First-principles data

r2SCAN run on BaMg9Pt2 (I41/amd, tetragonal) finished: colour CIELAB (L*) = 86, colour CIELAB (a*) = 0.00, colour CIELAB (b*) = 6, colour CIELAB (C*) = 6
r2SCAN run on Ti2VGaC (P4/mmm) finished: colour CIELAB (L*) = 76, colour CIELAB (a*) = -1, colour CIELAB (b*) = -5, colour CIELAB (C*) = 5
r2SCAN run on Y3Au7Al4 (C2/m, monoclinic) finished: colour CIELAB (L*) = 81, colour CIELAB (a*) = 1, colour CIELAB (b*) = 4, colour CIELAB (C*) = 4
r2SCAN run on Pt2Ga3 (P-3m1) finished: colour CIELAB (L*) = 76, colour CIELAB (a*) = -4, colour CIELAB (b*) = -1, colour CIELAB (C*) = 4